MACE-MPA-0 (machine-learned potential) run on AlInMgSe4 [I-4, tetragonal], Si_{Al}, substituted fraction x = 1/8 finished: substitution energy = 1.42 eV
PBEsol run on Al9Y2Sr [R-3m, rhombohedral], K_{Sr}, substituted fraction x = 1/4 finished: substitution energy = 1.45 eV
r2SCAN+SOC run on Al5W [P6322, hexagonal], Sb_{Al} (site 1 of 3), substituted fraction x = 1/30 finished: substitution energy = 2.16 eV
PBEsol run on Pd5YCaSi2 [P4/mmm, tetragonal], La_{Y}, substituted fraction x = 1/4 finished: substitution energy = 0.27 eV
r2SCAN run on NbLaBa2O6 [C2/m, monoclinic], Sb_{Nb}, substituted fraction x = 1/4 finished: substitution energy = 4.33 eV
r2SCAN+SOC run on HfSc3C2S2 [P3m1, trigonal], Se_{S} (next to 3 Hf and 3 Sc), substituted fraction x = 1/8 (remark: doubtful: it includes the strain energy of another functional's geometry) finished: substitution energy = 0.81 eV
HSE06 run on CuAg2AsS4 [I-4, tetragonal], Hg_{Ag} (site 1 of 2), substituted fraction x = 1/8 (remark: doubtful: it includes the strain energy of another functional's geometry) finished: substitution energy = 1.27 eV
LDA run on PtTiBa [P4/nmm, tetragonal], Ni_{Pt}, substituted fraction x = 1/8 (remark: doubtful: it includes the strain energy of another functional's geometry) finished: substitution energy = 1.99 eV
HSE06 run on NbOI3 (niobium oxide triiodide) [C2, monoclinic], Zr_{Nb}, substituted fraction x = 1/6 (remark: doubtful: it includes the strain energy of another functional's geometry) finished: substitution energy = -0.96 eV
SCAN+rVV10 run on Ta2Cu3Tl3S8 [P1, triclinic], Se_{S} (site 1 of 4), substituted fraction x = 1/16 (remark: doubtful: it includes the strain energy of another functional's geometry) finished: substitution energy = 0.39 eV
r2SCAN+SOC run on TiV8Mo3 [P3m1], Pb substituting for Mo (next to 3 Mo, 1 Ti and 12 V), 1 in 9 finished: substitution energy = 1.32 eV
HSE06 run on Zn2Cu2Ca [I4/mmm, tetragonal], Ga_{Zn}, substituted fraction x = 1/10 finished: substitution energy = -0.37 eV
r2SCAN run on RhRuSr2O6 [R-3, rhombohedral], Sc_{Sr}, substituted fraction x = 1/6 (remark: doubtful: it includes the strain energy of another functional's geometry) finished: substitution energy = -0.93 eV
SCAN+rVV10 run on α-GeSe [Pnma], Te substituting for Ge, 1 in 16 (remark: doubtful: it includes the strain energy of another functional's geometry) finished: substitution energy = 1.36 eV
PBEsol run on Al6CuPt [P4/mmm, tetragonal], In_{Al} (site 1 of 3), substituted fraction x = 1/24 finished: substitution energy = 0.62 eV
AM05 run on Pb4S2SeTe [P-1], Bi substituting for Te, 1 in 4 (remark: doubtful: it includes the strain energy of another functional's geometry) finished: substitution energy = 1.66 eV
PBEsol run on La2BiO2 [I4/mmm], Ca substituting for La, 1 in 10 finished: substitution energy = 1.21 eV
r2SCAN-L run on pyrite-type platinum pernitride, vanadium substituting for Pt, substituted fraction x = 1/8 finished: substitution energy = -1.28 eV
PET-MAD-S 1.6 (machine-learned potential) run on Al3N2As [P63mc, hexagonal], Mg_{Al} (next to 4 N), substituted fraction x = 1/24 finished: substitution energy = -0.47 eV
r2SCAN run on Ga6Tb [P4/nbm, tetragonal], Al_{Ga} (5-fold site), substituted fraction x = 1/24 (remark: doubtful: it includes the strain energy of another functional's geometry) finished: substitution energy = -0.34 eV
r2SCAN run on Ga2In5Sb7 [I-4m2, tetragonal], Bi_{Sb} (site 3 of 4), substituted fraction x = 1/14 finished: substitution energy = 0.39 eV
SevenNet-0 (machine-learned potential) run on Al11NbTi4 [P4mm, tetragonal], Ta_{Nb}, substituted fraction x = 1/4 finished: substitution energy = 0.32 eV
r2SCAN run on YSi3 [I4/mmm], Ca substituting for Y (17-fold site), 1 in 8 (remark: doubtful) finished: substitution energy = 0.61 eV
r2SCAN-L run on PdY2As2 [P63mc, hexagonal], Pt_{Pd}, substituted fraction x = 1/8 (remark: doubtful: it includes the strain energy of another functional's geometry) finished: substitution energy = -0.17 eV
vdW-DF3-opt2 run on akimotoite (magnesium metasilicate), Ge_{Mg}, substituted fraction x = 1/8 finished: substitution energy = 5.42 eV
r2SCAN run on BiSbAs2 [R3m], Ge substituting for Sb, 1 in 7 (remark: doubtful: it includes the strain energy of another functional's geometry) finished: substitution energy = 0.17 eV
PBEsol run on Hg2Cd3SeTe4 [R3m, rhombohedral], As_{Te} (next to 1 Cd and 3 Hg), substituted fraction x = 1/16 (remark: doubtful: it includes the strain energy of another functional's geometry) finished: substitution energy = 0.92 eV
r2SCAN run on chromium gallium carbide MAX phase, Ca_{Cr}, substituted fraction x = 1/16 (remark: doubtful) finished: substitution energy = -0.55 eV
LDA run on Mg2GeO4 [Fd-3m], Sn substituting for Ge, 1 in 8 (remark: doubtful: it includes the strain energy of another functional's geometry) finished: substitution energy = 0.82 eV
r2SCAN-L run on AgSc5Se8 [I-4m2, tetragonal], Zr_{Sc} (4-fold site), substituted fraction x = 1/10 (remark: doubtful: it includes the strain energy of another functional's geometry) finished: substitution energy = 1.76 eV
PBEsol run on Ga4GeSb2Te [I-42m, tetragonal], P_{Sb}, substituted fraction x = 1/10 finished: substitution energy = -0.39 eV
SOGGA run on InRh2La2 [P4/mbm, tetragonal], Ce_{La}, substituted fraction x = 1/12 (remark: doubtful: it includes the strain energy of another functional's geometry) finished: substitution energy = -0.14 eV